Simulation summary

tetragonal La2ZnO4 (I4/mmm, tetragonal)
functional: r2SCAN
mass per unit volume: 6.60 g cm⁻³
signed distance to the hull of all other phases (positive above): 69 meV atom⁻¹
cohesion energy: 5.99 eV atom⁻¹

tetragonal Mn2SbTe (I-42d, tetragonal)
functional: r2SCAN
mass per unit volume: 4.81 g cm⁻³
signed distance to the hull of all other phases (positive above): 215 meV atom⁻¹
cohesion energy: 3.02 eV atom⁻¹
density of states at the Fermi level: 0.27 per eV per atom

PbBi30TcSe40S8 (P1)
functional: r²SCAN+rVV10
mass per unit volume: 7.01 g cm⁻³
signed distance to the hull of all other phases (positive above): 99 meV atom⁻¹
cohesion energy: 3.09 eV atom⁻¹

triclinic Ag7CmNbV7O8F32 (P1, triclinic)
functional: r2SCAN
mass per unit volume: 4.92 g cm⁻³
signed distance to the hull of all other phases (positive above): 28 meV atom⁻¹
cohesion energy: 4.67 eV atom⁻¹

orthorhombic CaNiIr (Imma, orthorhombic)
functional: PBEsol
mass per unit volume: 10.03 g cm⁻³
signed distance to the hull of all other phases (positive above): 21 meV atom⁻¹
density of states at the Fermi level: 0.73 per eV per atom

Sb2Po3 (R-3m)
functional: r²SCAN+D4
mass per unit volume: 8.28 g cm⁻³
signed distance to the hull of all other phases (positive above): -8 meV atom⁻¹
density of states at the Fermi level: 0.01 per eV per atom

triclinic BeTi16V7O40 (P1, triclinic)
functional: r²SCAN+U
mass per unit volume: 4.32 g cm⁻³
signed distance to the hull of all other phases (positive above): 31 meV atom⁻¹

monoclinic Ba8Cu4(NO4)(AsO4)7 (Pm, monoclinic)
functional: r²SCAN+U
mass per unit volume: 4.54 g cm⁻³
signed distance to the hull of all other phases (positive above): 49 meV atom⁻¹

orthorhombic Sc24PoTe12S23 (Pmm2, orthorhombic)
functional: HSEsol
mass per unit volume: 4.00 g cm⁻³
signed distance to the hull of all other phases (positive above): 37 meV atom⁻¹

monoclinic KBa2IrO6 (P21/c, monoclinic)
functional: r2SCAN
mass per unit volume: 6.15 g cm⁻³
signed distance to the hull of all other phases (positive above): 12 meV atom⁻¹
cohesion energy: 4.81 eV atom⁻¹

trigonal GeSi3C4 (P3m1, trigonal)
functional: r²SCAN+rVV10
mass per unit volume: 3.98 g cm⁻³
cohesion energy: 6.32 eV atom⁻¹

rhombohedral Hf2Ti2N3 (R-3m, rhombohedral)
functional: r2SCAN
mass per unit volume: 9.75 g cm⁻³
signed distance to the hull of all other phases (positive above): 53 meV atom⁻¹
cohesion energy: 6.90 eV atom⁻¹
density of states at the Fermi level: 0.34 per eV per atom

tetragonal IrTaO4 (I41md, tetragonal)
functional: r2SCAN
mass per unit volume: 10.66 g cm⁻³
signed distance to the hull of all other phases (positive above): 95 meV atom⁻¹
cohesion energy: 6.47 eV atom⁻¹

rhombohedral CuAl2Hf2N5 (R-3m, rhombohedral)
functional: r2SCAN
mass per unit volume: 7.64 g cm⁻³
cohesion energy: 6.25 eV atom⁻¹

orthorhombic LiMg2AlTeSe3 (Pmn21, orthorhombic)
functional: r²SCAN+rVV10
mass per unit volume: 3.54 g cm⁻³
signed distance to the hull of all other phases (positive above): 26 meV atom⁻¹
cohesion energy: 3.68 eV atom⁻¹

monoclinic SmBO3 (C2/c, monoclinic)
functional: HSE06
mass per unit volume: 5.44 g cm⁻³
signed distance to the hull of all other phases (positive above): 33 meV atom⁻¹

orthorhombic Cs2Hg3C22 (Cmcm, orthorhombic)
functional: r2SCAN
mass per unit volume: 4.92 g cm⁻³
signed distance to the hull of all other phases (positive above): 29 meV atom⁻¹
cohesion energy: 6.34 eV atom⁻¹
density of states at the Fermi level: 0.20 per eV per atom

hexagonal NaTi12B6O6N6 (P-62m, hexagonal)
functional: r2SCAN
mass per unit volume: 4.37 g cm⁻³
cohesion energy: 6.55 eV atom⁻¹
density of states at the Fermi level: 0.234 per eV per atom

hexagonal SrNi7Al8 (P63/mmc, hexagonal)
functional: r2SCAN
mass per unit volume: 5.25 g cm⁻³
signed distance to the hull of all other phases (positive above): 33 meV atom⁻¹
cohesion energy: 4.53 eV atom⁻¹
density of states at the Fermi level: 0.43 per eV per atom

orthorhombic ZnSeO4 (Pnma, orthorhombic)
functional: r²SCAN+rVV10
mass per unit volume: 4.72 g cm⁻³
signed distance to the hull of all other phases (positive above): -42 meV atom⁻¹
cohesion energy: 3.71 eV atom⁻¹

orthorhombic Rb2CuP (Pnma, orthorhombic)
functional: r2SCAN
mass per unit volume: 3.43 g cm⁻³
cohesion energy: 2.54 eV atom⁻¹

diaspore-type GaO(OH)
functional: r2SCAN
mass per unit volume: 5.20 g cm⁻³
signed distance to the hull of all other phases (positive above): -13 meV atom⁻¹
cohesion energy: 4.44 eV atom⁻¹
experiment: density = 5.23 g/cm³ (orthorhombic, 298 K)

rhombohedral Ra2CeOsO6 (R-3m, rhombohedral)
functional: r2SCAN
mass per unit volume: 8.92 g cm⁻³
signed distance to the hull of all other phases (positive above): 30 meV atom⁻¹
cohesion energy: 5.84 eV atom⁻¹

Ca4Ir2HgGe (I4/mcm)
functional: r2SCAN
mass per unit volume: 7.07 g cm⁻³
signed distance to the hull of all other phases (positive above): 221 meV atom⁻¹
cohesion energy: 3.77 eV atom⁻¹
density of states at the Fermi level: 0.88 per eV per atom

tetragonal K4PbSnGe2 (I-4, tetragonal)
functional: r²SCAN+rVV10
mass per unit volume: 3.82 g cm⁻³
signed distance to the hull of all other phases (positive above): 7 meV atom⁻¹
cohesion energy: 2.62 eV atom⁻¹

rhombohedral ZnNiO2 (R-3m, rhombohedral)
functional: r²SCAN+U
mass per unit volume: 6.86 g cm⁻³
signed distance to the hull of all other phases (positive above): 61 meV atom⁻¹

monoclinic Pt4B3 (C2/c, monoclinic)
functional: r2SCAN
mass per unit volume: 15.31 g cm⁻³
signed distance to the hull of all other phases (positive above): 63 meV atom⁻¹
cohesion energy: 6.06 eV atom⁻¹
density of states at the Fermi level: 0.25 per eV per atom

rhombohedral IrCu2Zn (R3m, rhombohedral)
functional: r2SCAN
mass per unit volume: 12.42 g cm⁻³
signed distance to the hull of all other phases (positive above): 96 meV atom⁻¹
cohesion energy: 4.11 eV atom⁻¹
density of states at the Fermi level: 0.56 per eV per atom

rhombohedral PtZr4C2Cl3 (R-3m, rhombohedral)
functional: r2SCAN
mass per unit volume: 6.12 g cm⁻³
signed distance to the hull of all other phases (positive above): 184 meV atom⁻¹
cohesion energy: 6.15 eV atom⁻¹
density of states at the Fermi level: 0.25 per eV per atom

monoclinic KNa11BiNb3O16 (Cm, monoclinic)
functional: r2SCAN
mass per unit volume: 4.21 g cm⁻³
signed distance to the hull of all other phases (positive above): 23 meV atom⁻¹
cohesion energy: 4.67 eV atom⁻¹

monoclinic Hg3Ga2S6 (C2, monoclinic)
functional: r2SCAN
mass per unit volume: 5.91 g cm⁻³
signed distance to the hull of all other phases (positive above): 24 meV atom⁻¹
cohesion energy: 2.73 eV atom⁻¹

rhombohedral Cd3(CO3)2 (R-3c, rhombohedral)
functional: r2SCAN
mass per unit volume: 4.73 g cm⁻³
signed distance to the hull of all other phases (positive above): 183 meV atom⁻¹
cohesion energy: 4.41 eV atom⁻¹